First-principles data

Nb₂Hf₂CN (Cmmm, #65)
functional: PET-OMAD-S (machine-learned potential)
Voigt–Reuss–Hill shear modulus: 105.8 GPa
Hill Young's modulus EH: 271.3 GPa
Poisson's ratio (Hill): 0.283
vL (polycrystal): 5.685 km/s
isotropic aggregate VS: 3.129 km/s
Debye temperature derived from elastic moduli: 425.1 K

ordered SnS₀.₂₅Te₀.₇₅ (R-3m, #166)
functional: LDA
Voigt–Reuss–Hill shear modulus: 33.01 GPa
Hill Young's modulus EH: 81.89 GPa
elastic constant C11: 95.49 GPa
elastic constant C12: 25.89 GPa
elastic constant C13: 39.10 GPa
elastic constant C33: 74.54 GPa

Ag2CdPbTe4 (I-42m)
functional: PET-OMat-S (machine-learned potential)
Voigt–Reuss–Hill shear modulus: 9.39 GPa
Hill Young's modulus EH: 25.85 GPa
elastic constant C11: 42.64 GPa
elastic constant C12: 32.49 GPa
elastic constant C13: 30.95 GPa
elastic constant C33: 41.47 GPa

ordered LaPtI₀.₂₅Br₀.₇₅ (Cm, #8)
functional: rVV10
Voigt–Reuss–Hill shear modulus: 11.75 GPa
Hill Young's modulus EH: 31.37 GPa
Γ-point frequency of the computational cell's topmost phonon branch: 168.1 cm^-1
mixing enthalpy with respect to P-3m1 LaPtI and P-3m1 LaPtBr: 2.003 meV/atom
Poisson's ratio (Hill): 0.335

TaCu₃Se₄ (P-43m, #215)
functional: PBEsol
Voigt–Reuss–Hill shear modulus: 14.78 GPa
Hill Young's modulus EH: 41.65 GPa
elastic constant C11: 94.52 GPa
elastic constant C12: 67.63 GPa
elastic constant C44: 15.74 GPa

FrBrCl (C2/m, #12)
functional: PBEsol
Voigt–Reuss–Hill shear modulus: 4.83 GPa
Hill Young's modulus EH: 12.37 GPa
Poisson's ratio (Hill): 0.281
vL (polycrystal): 1.880 km/s
isotropic aggregate VS: 1.038 km/s

Al₂AgS₃I (Cm, #8)
functional: PBEsol
Voigt–Reuss–Hill shear modulus: 18.39 GPa
Hill Young's modulus EH: 47.99 GPa
Poisson's ratio (Hill): 0.305
vL (polycrystal): 4.128 km/s
isotropic aggregate VS: 2.187 km/s

Ti3Co2Cu3 (P-62m)
functional: PET-OMat-S (machine-learned potential)
Voigt–Reuss–Hill shear modulus: 51.28 GPa
Hill Young's modulus EH: 137.2 GPa
elastic constant C11: 223.1 GPa
elastic constant C12: 101.5 GPa
elastic constant C13: 109.6 GPa
elastic constant C33: 182.6 GPa

Al₃Pd₂RhZr₃ (P-62m, #189)
functional: SevenNet-0 (machine-learned potential)
remark: doubtful: it relaxed to a cell whose proportions differ from the given one's by over 8%
Voigt–Reuss–Hill shear modulus: 23.48 GPa
Hill Young's modulus EH: 66.51 GPa
elastic constant C11: 177.3 GPa
elastic constant C12: 136.0 GPa
elastic constant C13: 122.3 GPa
elastic constant C33: 127.9 GPa

Nb3Mo2Pd (P4/mmm)
functional: PET-MAD-S 1.6 (machine-learned potential)
Voigt–Reuss–Hill shear modulus: 71.29 GPa
Hill Young's modulus EH: 188.3 GPa
elastic constant C11: 307.1 GPa
elastic constant C12: 121.2 GPa
elastic constant C13: 109.8 GPa
elastic constant C33: 284.9 GPa

CsBeP (P-6m2)
functional: PBEsol
Voigt–Reuss–Hill shear modulus: 32.03 GPa
Hill Young's modulus EH: 77.78 GPa
elastic constant C11: 116.2 GPa
elastic constant C12: 30.38 GPa
elastic constant C13: 7.15 GPa

InHgPdBa (R3m, #160)
functional: PET-MAD-S 1.6 (machine-learned potential)
Voigt–Reuss–Hill shear modulus: 14.96 GPa
Hill Young's modulus EH: 40.64 GPa
elastic constant C11: 81.99 GPa
elastic constant C12: 57.56 GPa
elastic constant C13: 29.86 GPa
elastic constant C33: 55.04 GPa

B12SiC (R3m)
functional: PET-OMat-S (machine-learned potential)
Voigt–Reuss–Hill shear modulus: 133.7 GPa
Hill Young's modulus EH: 327.9 GPa
Γ-point frequency of the computational cell's topmost phonon branch: 1049 cm^-1
Poisson's ratio (Hill): 0.227
vL (polycrystal): 12.29 km/s
isotropic aggregate VS: 7.309 km/s

CuIrWV (Pmmm, #47)
functional: PET-OMat-S (machine-learned potential)
Voigt–Reuss–Hill shear modulus: 114.0 GPa
Hill Young's modulus EH: 295.5 GPa
Poisson's ratio (Hill): 0.296
vL (polycrystal): 5.174 km/s
isotropic aggregate VS: 2.787 km/s
Debye temperature derived from elastic moduli: 385.5 K

KNaS (F-43m, #216)
functional: PBEsol
Voigt–Reuss–Hill shear modulus: 8.47 GPa
Hill Young's modulus EH: 22.70 GPa
elastic constant C11: 43.29 GPa
elastic constant C12: 13.68 GPa
elastic constant C44: 5.73 GPa

ordered CaAuAs₀.₅P₀.₅ (P3m1, #156)
functional: PBEsol
Voigt–Reuss–Hill shear modulus: 36.32 GPa
Hill Young's modulus EH: 92.97 GPa
elastic constant C11: 171.9 GPa
elastic constant C12: 89.85 GPa
elastic constant C13: 28.13 GPa
elastic constant C33: 77.48 GPa

Be₃CdSTe₃ (R3m, #160)
functional: PET-MAD-S 1.6 (machine-learned potential)
Voigt–Reuss–Hill shear modulus: 30.42 GPa
Hill Young's modulus EH: 77.38 GPa
elastic constant C11: 99.09 GPa
elastic constant C12: 31.02 GPa
elastic constant C13: 34.89 GPa
elastic constant C33: 109.8 GPa

B₂NP (P3m1, #156)
functional: LDA
Voigt–Reuss–Hill shear modulus: 202.6 GPa
Hill Young's modulus EH: 469.6 GPa
elastic constant C11: 489.7 GPa
elastic constant C12: 87.77 GPa
elastic constant C13: 60.40 GPa
elastic constant C33: 682.9 GPa

NbTi₃C₂ (R-3m, #166)
functional: MACE-MPA-0 (machine-learned potential)
Voigt–Reuss–Hill shear modulus: 49.70 GPa
Hill Young's modulus EH: 135.0 GPa
elastic constant C11: 321.8 GPa
elastic constant C12: 114.8 GPa
elastic constant C13: 87.10 GPa
elastic constant C33: 229.0 GPa

AuLiP₂ (C2/m, #12)
functional: PET-MAD-S 1.6 (machine-learned potential)
Voigt–Reuss–Hill shear modulus: 27.58 GPa
Hill Young's modulus EH: 68.27 GPa
Poisson's ratio (Hill): 0.238
vL (polycrystal): 3.718 km/s
isotropic aggregate VS: 2.181 km/s
Debye temperature derived from elastic moduli: 269.6 K

ordered TlHf₀.₅Zr₀.₅S₂Cl (Pm, #6)
functional: PET-OMat-S (machine-learned potential)
Voigt–Reuss–Hill shear modulus: 10.78 GPa
Hill Young's modulus EH: 28.48 GPa
Γ-point frequency of the computational cell's topmost phonon branch: 320.3 cm^-1
mixing enthalpy with respect to P21/m TlHfS₂Cl and P21/m TlZrS₂Cl: 0.087 meV/atom
Poisson's ratio (Hill): 0.321
vL (polycrystal): 2.775 km/s

ordered Ba₀.₅Sr₀.₅CuP (P-3m1, #164)
functional: PET-OMAD-S (machine-learned potential)
Voigt–Reuss–Hill shear modulus: 41.74 GPa
Hill Young's modulus EH: 102.9 GPa
elastic constant C11: 133.1 GPa
elastic constant C12: 34.76 GPa
elastic constant C13: 38.13 GPa
elastic constant C33: 95.09 GPa

Ga₂FeSe₄ (I-42m, #121)
functional: PET-OMat-S (machine-learned potential)
Voigt–Reuss–Hill shear modulus: 20.48 GPa
Hill Young's modulus EH: 51.81 GPa
Γ-point frequency of the computational cell's topmost phonon branch: 255.1 cm^-1
Poisson's ratio (Hill): 0.265
vL (polycrystal): 3.623 km/s
isotropic aggregate VS: 2.049 km/s

HfTiN (P3m1)
functional: PET-OMat-S (machine-learned potential)
Voigt–Reuss–Hill shear modulus: 77.65 GPa
Hill Young's modulus EH: 200.6 GPa
elastic constant C11: 319.6 GPa
elastic constant C12: 78.28 GPa
elastic constant C13: 82.30 GPa
elastic constant C33: 320.1 GPa

CdMg₂O₃ (P-3m1, #164)
functional: PET-OMAD-S (machine-learned potential)
Voigt–Reuss–Hill shear modulus: 93.94 GPa
Hill Young's modulus EH: 232.9 GPa
elastic constant C11: 272.0 GPa
elastic constant C12: 82.80 GPa
elastic constant C13: 82.40 GPa
elastic constant C33: 305.3 GPa

PtLaSb (F-43m, #216)
functional: PET-OMAD-S (machine-learned potential)
Voigt–Reuss–Hill shear modulus: 27.97 GPa
Hill Young's modulus EH: 76.63 GPa
elastic constant C11: 160.2 GPa
elastic constant C12: 67.02 GPa
elastic constant C44: 19.63 GPa
Poisson's ratio (Hill): 0.370

Rh4CuAl5 (P-6m2)
functional: MACE-MPA-0 (machine-learned potential)
Voigt–Reuss–Hill shear modulus: 55.49 GPa
Hill Young's modulus EH: 145.1 GPa
elastic constant C11: 173.6 GPa
elastic constant C12: 64.24 GPa
elastic constant C13: 120.5 GPa
elastic constant C33: 235.3 GPa

MgPt3O6 (Cmmm)
functional: PBEsol
Voigt–Reuss–Hill shear modulus: 75.23 GPa
Hill Young's modulus EH: 201.6 GPa
Poisson's ratio (Hill): 0.340
vL (polycrystal): 5.432 km/s
isotropic aggregate VS: 2.674 km/s

ordered In₀.₆Ga₀.₄As₀.₈P₀.₂ (Cm, #8)
functional: MACE-MPA-0 (machine-learned potential)
Voigt–Reuss–Hill shear modulus: 25.59 GPa
Hill Young's modulus EH: 66.87 GPa
Γ-point frequency of the computational cell's topmost phonon branch: 310.4 cm^-1
mixing enthalpy with respect to Imm2 Ga₅As₄P and Imm2 In₅As₄P: 18.42 meV/atom
Poisson's ratio (Hill): 0.307
HV (empirical estimate): 3.864 GPa

Pb₃Sr₂GeSb₃As (Cm, #8)
functional: MACE-MPA-0 (machine-learned potential)
Voigt–Reuss–Hill shear modulus: 14.75 GPa
Hill Young's modulus EH: 37.98 GPa
Γ-point frequency of the computational cell's topmost phonon branch: 141.3 cm^-1
mixing enthalpy with respect to Cm Sr₂Ge₄Sb₃As and Cm Sr₂Pb₄Sb₃As: 2.353 meV/atom
Poisson's ratio (Hill): 0.288
vL (polycrystal): 2.744 km/s

ZnAgHf (P4/nmm, #129)
functional: PET-MAD-S 1.6 (machine-learned potential)
Voigt–Reuss–Hill shear modulus: 32.42 GPa
Hill Young's modulus EH: 87.20 GPa
elastic constant C11: 129.2 GPa
elastic constant C12: 63.17 GPa
elastic constant C13: 87.73 GPa
elastic constant C33: 107.2 GPa

Pd₅Pt₃ (R-3m, #166)
functional: EAM (force field)
Voigt–Reuss–Hill shear modulus: 63.57 GPa
Hill Young's modulus EH: 176.2 GPa
elastic constant C11: 361.4 GPa
elastic constant C12: 217.4 GPa
elastic constant C13: 199.0 GPa
elastic constant C33: 358.7 GPa